Simulation summary

Within PBEsol, the band of the symmetric N-C stretch of CH3 bonded to N (one mode per cell) at the reacting site before the step O-H* + O-SiMe2(NMe2)* → (O)2SiMe2* + HNMe2 (earlier: SiMe2(NMe2)2 binds at O-H and loses NMe2 as HNMe2) on amorphous SiO2 surface with 4.1 OH groups per nm² (simulation cell of 1.5 nm²) (remark: not checked against measurements; one small patch, and a learned potential made the glass) is found to have an integrated IR absorption intensity per cell, polarised along the surface normal of 0.1 km/mol. The band of the symmetric N-H stretch of weakly hydrogen-bonded NH2 bonded to Si (6 modes per cell) at the reacting site before the step N-H* + HfBr4 → N-HfBr3* + HBr on β-Si3N4(0001) with surface densities of 6.0 nm⁻² for NH2 and 6.0 nm⁻² for NH (simulation cell of 1.5 nm²) was studied in r2SCAN+rVV10 (remark: not checked against measurements), where its integrated IR absorption intensity per cell, polarised along the surface normal equals 0.0 km/mol. Within PBEsol, the band of the skeletal bend at CH bonded to two C and Hf (mixed with the bend of CH bonded to two C and Hf; skeletal bend at Hf bonded to five C, two N and two Si; the higher in wavenumber of 2 such; one mode per cell) at the reacting site after the step HfCp(NMe2)3 → Hf(C5H5)(NMe2)2* + NMe2* on bare Si(100), with buckled dimers (p(2×2)) (1.2 nm² cell) (remark: not checked against measurements; the product may have lower forms) is found to have an integrated IR absorption intensity per cell, polarised along the surface normal of 0.3 km/mol. The band of the antisymmetric N-C stretch of CH3 bonded to N (mixed with the rock of CH3 bonded to N; one mode per cell) at the reacting site before the step NMe2* → NMe* + CH3* (earlier: NMe2 is adsorbed alone) on Mo(110) (clean) (simulation cell of 1.1 nm²) was studied in PBEsol (remark: not checked against measurements), where its integrated IR absorption intensity per cell, polarised along the surface normal equals 0.0 km/mol. The band of the O-H stretch of weakly hydrogen-bonded OH bonded to Ga (one mode per cell) at the reacting site before the step O-H* + AlMe3 → O-AlMe2* + CH4 on amorphous InGaZnO4 with 6.9 OH per nm² (1.2 nm² cell) was studied in PBEsol (remark: not checked against measurements; one small patch, and a learned potential made the glass), where its integrated IR absorption intensity per cell, polarised along the surface normal equals 0.0 km/mol.